Simulation summary

clean Cu(111) vs. amorphous SiO2 with 4.1 OH/nm², initial uptake of dichlorobis(cyclopentadienyl)hafnium after the inhibitor acetic acid (100 Pa; a full layer wherever it stays), precursor at 10 Pa by transition-state theory on rev-vdW-DF2//r2SCAN+rVV10 (no better than guessing on published processes) (remark: this method missed its lab check on sticking probabilities; first steps on ideal surfaces, not a film's selectivity; one patch of a glass that a learned potential made; the limits are for a further step that takes 1 s or no time; the reference surface relaxed to a lower form; the slab has a lower form; this approach missed its lab check on selectivity; uptake on Cu(111) is rough; uptake on SiO2 is rough) → lower bound on the uptake rate on Cu(111) relative to that on SiO2 at 150 °C, as log10 -2.6, upper bound of log_10(r_Cu(111)/r_SiO2), r = uptake rate, at 150 °C 14.5